orthorhombic antipolar polymorph of HfO2 with Pbca symmetry, epitaxially strained to the (011) plane of the polar phase at +2% biaxial strain, in its own lowest-energy orientation by HSE06 on r²SCAN+rVV10 geometries (remark: not checked against measurements) -> calculated bandgap 5.95 eV
polar orthorhombic (Pca21) HfO2 with Gd on 6.25% of the cation sites and compensating vacancies on 1.56% of the O sites, (111) thin film under -3% biaxial strain, one quasirandom Hf30Gd2O63 supercell by HSE06 on r²SCAN+rVV10 geometries (remark: not checked against measurements; 4f levels left out) -> calculated bandgap (counting any defect levels) 4.82 eV
La–Y co-doped polar o-phase Hf0.5Zr0.5O2 (Pca2_1) with La on 3.12% and Y on 3.12% of cation sites, compensated by vacancies on 1.56% of O sites, zero stress, single Hf15Zr15LaYO63 SQS, homogeneous polarization switching via the tetragonal phase by HSE06 on r²SCAN+rVV10 geometries -> calculated bandgap (at the transition state) 5.13 eV
Hf0.5Zr0.5O2:Y,Ge (P21/c monoclinic), Y on 12.5% and Ge on 6.25% of cation sites, compensating vacancies on 3.12% of O sites, zero stress, one Hf13Zr13Y4Ge2O62 special quasirandom structure (SQS) by HSE06 on r²SCAN+rVV10 geometries (remark: not checked against measurements) -> calculated bandgap (counting any defect levels) 5.17 eV
5-layer stack of H-MoTe2 in AbA BcB CaC AbA BcB stacking, site order: bottom to top, uppercase = anion by HSE06 on r²SCAN+rVV10 geometries (remark: not checked against measurements) -> calculated bandgap 1.28 eV
ZrO2, tetragonal, S.G. P42/nmc, 6.25% of cation sites occupied by Ti, in-plane lattice fixed to the polar phase's (001) plane at 0% biaxial strain, most stable orientation of this phase, one Zr30Ti2O64 special quasirandom structure by r2SCAN meta-GGA (remark: not checked against measurements) -> calculated bandgap (counting any defect levels) 3.91 eV
Yb-substituted wurtzite GaN (33.3% cation-site substitution), zero stress, one Ga32Yb16N48 special quasirandom structure (SQS) by HSE06 on r²SCAN+rVV10 geometries (remark: this method missed its lab check; 4f levels left out) -> calculated bandgap (counting any defect levels) 3.16 eV
monoclinic ZrO2 (P21/c), epitaxially strained to the (001) plane of the polar phase at +1% biaxial strain, in its own lowest-energy orientation by r²SCAN+rVV10 (remark: not checked against measurements) -> calculated bandgap 4.19 eV
germanium-doped Hf0.5Zr0.5O2 in the polar Pca2_1 phase, Ge on 6.25% of cation sites, (111) film, biaxial strain ε = +2%, one Hf15Zr15Ge2O64 quasirandom cell, lowest-lying unconstrained +P to −P path found, 32 f.u. by HSE06 on r²SCAN+rVV10 geometries -> calculated bandgap (at the transition state) 5.72 eV
m-phase Hf0.75Zr0.25O2 (P21/c), uncompensated V_O site fraction 4.69%, zero stress, one Hf24Zr8O61 special quasirandom structure (SQS) by DFT (PBEsol) (remark: not checked against measurements) -> calculated bandgap (counting any defect levels) 0.77 eV
centrosymmetric orthorhombic (Pbcn) HfO2 with Sc dopants on 12.5% of the metal sites and dopant-compensating vacancies on 3.12% of the O sites, zero stress, one Hf28Sc4O62 special quasirandom structure (SQS) by HSE06 on r²SCAN+rVV10 geometries (remark: not checked against measurements) -> calculated bandgap (counting any defect levels) 5.48 eV
tetragonal P42/nmc Hf0.5Zr0.5O2 with Y substituting 6.25% of the cation sites and charge-compensating vacancies on 1.56% of the O sites, zero stress, one Hf15Zr15Y2O63 special quasirandom structure (SQS) by HSE06 on r²SCAN+rVV10 geometries (remark: not checked against measurements) -> calculated bandgap (counting any defect levels) 5.81 eV
rutile TiO2 with 1 Dy for Ti and 1 Ta for Ti in 8 formula units, lowest arrangement found, stress-free, space group Cm by DFT-LDA (remark: not checked against measurements; its symmetry isn't settled; 4f levels left out) -> calculated bandgap 2.02 eV
perovskite-phase LaLuO3, epitaxial (001) film, +1% in-plane biaxial strain, P21/m symmetry by HSE06 on r²SCAN+rVV10 geometries (remark: not checked against measurements; 4f levels left out) -> calculated bandgap 6.59 eV
polar orthorhombic (Pca21) ZrO2 with Pb on 9.38% of the cation sites and compensating vacancies on 4.69% of the O sites, zero stress, one Zr29Pb3O61 special quasirandom structure (SQS) by HSE06 hybrid DFT (remark: not checked against measurements) -> calculated bandgap (counting any defect levels) 4.02 eV
polar orthorhombic (Pca21) ZrO2 with Ba on 3.12% of the cation sites and compensating vacancies on 1.56% of the O sites, (001) layer under equibiaxial strain of -1%, one Zr31BaO63 special quasi-random cell, domain-wall-free switching through Pbcm with oxygen displaced across the cation layers by HSE06 on r²SCAN+rVV10 geometries -> calculated bandgap (at the transition state) 4.99 eV
single-layer CuInP2S6 with the CuInP2S6 structure, εxx = εyy = +2%, relaxed from a polar configuration, dipole along +z by HSE06 on r²SCAN+rVV10 geometries (remark: not checked against measurements) -> calculated bandgap 2.60 eV
Y-substituted wurtzite GaN (33.3% cation-site substitution), (0001) thin film under +2% biaxial strain, one quasirandom Ga32Y16N48 supercell by HSE06 on r²SCAN+rVV10 geometries (remark: this method missed its lab check) -> calculated bandgap (counting any defect levels) 2.80 eV
cerium-doped Hf0.5Zr0.5O2 in the polar Pca2_1 phase, Ce on 3.12% of cation sites, zero stress, one Zr16Hf15CeO64 special quasirandom structure (SQS) by HSE06 hybrid DFT (remark: not checked against measurements) -> calculated bandgap (counting any defect levels) 4.15 eV
perovskite-phase SrTiO3 with Y occupying 4 of the Sr sites and Al occupying 4 of the Ti sites in 8 formula units, single stress-free SQS cell, P1 by DD-PBE0 on r²SCAN+rVV10 geometries (remark: not checked against measurements) -> calculated bandgap 4.39 eV
5-layer stack of GaSe in AbbA BccB CaaC AbbA BccB stacking, site order: bottom to top, uppercase = anion by HSE06 on r²SCAN+rVV10 geometries (remark: not checked against measurements) -> calculated bandgap 2.04 eV
m-phase ZrO2 (P21/c), uncompensated V_O site fraction 3.12%, in its most stable orientation for a coherent match to the (001) plane of the polar polymorph under -2% biaxial strain, Zr32O62 supercell by DFT (PBEsol) (remark: not checked against measurements) -> calculated bandgap (counting any defect levels) 0.55 eV
tetragonal tungsten oxytrichloride [P42/mnm] by r²SCAN+rVV10//rev-vdW-DF2 (remark: has imaginary modes; on a k-mesh that can miss the band edges) -> calculated bandgap 0.41 eV
monoclinic (P21/c) ZrO2 with La on 3.12% of the cation sites, Ga on 3.12% of the cation sites and compensating vacancies on 1.56% of the O sites, stress-free, one quasi-random Zr30LaGaO63 cell by HSE06 on r²SCAN+rVV10 geometries (remark: not checked against measurements) -> calculated bandgap (counting any defect levels) 4.87 eV
rutile TiO2 with 2 Ga_Ti and 2 H_i per 8-f.u. cell, space group P1, fully optimized lattice, most stable atomic arrangement found by DD-PBE0 on r²SCAN+rVV10 geometries (remark: not checked against measurements) -> calculated bandgap 3.97 eV
an SnS-type monolayer of SnTe, at -2% strain along the zigzag axis with the other axis held, relaxed from a polar start by PBEsol with spin-orbit coupling (remark: not checked against measurements; it has no polar well) -> calculated bandgap 0.20 eV
strontium-doped HfO2, monoclinic P21/c polymorph, 9.38% cation-site substitution, 4.69% of O sites vacant as compensation, zero stress, one Hf29Sr3O61 special quasirandom structure (SQS) by DFT-LDA (remark: not checked against measurements) -> calculated bandgap (counting any defect levels) 3.59 eV
wurtzite Al0.67Sc0.33N with Zn on 4.17% of the cation sites and O on 4.17% of the anion sites, stress-free, one quasi-random Al30Sc16Zn2N46O2 cell by HSE06 hybrid DFT (remark: this method missed its lab check) -> calculated bandgap (counting any defect levels) 4.31 eV
wurtzite AlN co-doped with Li (16.7% of cation sites) and V (16.7% of cation sites), zero stress, one Al32Li8V8N48 special quasirandom structure (SQS) by DFT-LDA (remark: the same calculation in HSE06 missed its lab check; a structure wasn't relaxed in its final electronic state; a structure has almost no gap, so the k-mesh may be too coarse) -> calculated bandgap (counting any defect levels) 0.01 eV
yttrium-doped Hf0.5Zr0.5O2, monoclinic P21/c polymorph, 12.5% cation-site substitution, 3.12% of O sites vacant as compensation, in-plane lattice fixed to the polar phase's (001) plane at +2% biaxial strain, most stable orientation of this phase, one Hf14Zr14Y4O62 special quasirandom structure by HSE06 on r²SCAN+rVV10 geometries (remark: not checked against measurements) -> calculated bandgap (counting any defect levels) 5.16 eV
Gd-substituted wurtzite GaN (8.33% cation-site substitution), (0001) film, biaxial strain ε = 0%, one Ga44Gd4N48 quasirandom cell, lowest-lying unconstrained +P to −P path found, 48 f.u. by HSE06 on r²SCAN+rVV10 geometries (remark: 4f levels left out) -> calculated bandgap (at the transition state) 2.94 eV
TiO2 (anatase, 8 f.u. cell, 1 Sn in place of Ti), epitaxial (101) film, 0% in-plane biaxial strain, P-42m symmetry by HSE06 on r²SCAN+rVV10 geometries (remark: not checked against measurements) -> calculated bandgap 3.74 eV